- CaC2-type LaC₂, (100) slab, 9.7 Å slab: DFT (PBEsol) density of electronic states g(E) within roughly 0.2 eV on either side of the Fermi level 0.346 states/eV per atom
- HfNCl [Pmmn]: PET-MAD-S 1.6+D3(BJ) (machine-learned potential) mean atomic volume 19.2 A^3/atom
- HfSi₂GeO₈ [P1̄]: TPSS harmonic mean of the directional hole effective masses 1.586 m₀
- wurtzite AlAs [P6₃mc], (112̄0) slab, 8.1 Å slab: MS2 (remark: doubtful: it includes the strain energy of another functional's geometry) surface formation energy 0.80 J m⁻²
- Hf₃TiC₃N [R3m], neutral V_N, cell size N_atoms = 32: DFT (PBE) mean outward displacement of first-shell atoms from the defect site 0.038 Å, largest displacement of a host atom 0.040 Å
- NiPdGeSi [Pmc2₁]: PET-OMat-S (machine-learned potential) ΔE_f -0.41 eV atom⁻¹
- SiGe₅N₈ [R3̄m]: MACE-MPA-0 (machine-learned potential) mean atomic volume 9.9 A^3/atom
- KCl, (001) slab, approximately 12 Å thick, with Au on the outermost K sites: DFT (PBEsol) average distance from each atom to its closest neighbor 2.672 Å, thickness excluding van der Waals radii 9.062 Å, distance from a substituted site to the nearest host atom in the film 2.485 Å
- Co₄Ti₃ZrSb₄ [P4̄3m]: DFT (r2SCAN) ΔE_f -0.68 eV atom⁻¹
- InGaS3 [R3c]: PET-OMAD-S (machine-learned potential) mean atomic volume 19.9 A^3/atom
- Bi₂O₂S [I4/mmm], (101) slab, 3.6 Å slab: r²SCAN+D3(BJ) calculated lowest direct band-gap energy E_dir 2.586 eV
- In₂HgS₄ [Fd3̄m]: SCAN electron band mass 0.07 m₀